DFT-r2SCAN predicts that a substitutional S impurity at the C site adjacent to an O interstitial defect in 4H-SiC (4H polytype, charge 0, Cs symmetry, local vibrational mode: the highest of 2) (remark: the structure may be metastable in r2SCAN; may lie within the host's longitudinal optical band) has a mode kinetic energy fraction on the larger contributor of 2 nearby C atoms of 0.29, a KE(defect O)/KE(mode) of 0.28, a normalised kinetic energy distribution (KED) weight of the C atom contributing less to the mode out of 2 nearby of 0.27 and an inclination to the c axis of the motion of the oxygen atom in the defect of 90 degrees.
DFT-r2SCAN predicts that a substitutional C impurity at the Al site adjacent to a substitutional Ca impurity at the Al site in alpha-Al<sub>2</sub>O<sub>3</sub> (space group R-3c) (charge -2, C1 symmetry, local vibrational mode: the 2nd highest of 2, mainly a stretch of O-C) has a KE(defect C)/KE(mode) of 0.56, a fraction of the mode's kinetic energy on one O atom 1.39 Å from the defect C atom of 0.25 and an inclination to the c axis of the motion of the carbon atom in the defect of 64 degrees.
DFT-r2SCAN predicts that a substitutional Ag impurity adjacent to a H interstitial defect in diamond cubic Si (charge -1, Cs symmetry, local vibrational mode: the 2nd highest of 2) has a KE(defect H)/KE(mode) of 0.97, a fraction of the mode's kinetic energy on a Si atom 1.55 Å from the defect's H atom of 0.02 and a displacement angle θ relative to ⟨111⟩ (defect H) of 6 degrees.